First-principles data

Formula; Symmetry; Method; Calculated VBM–CBM gap [eV]; measured
cubic BAs; F-43m; DFT (PBE); 1.2; band gap 1.82 eV (zincblende)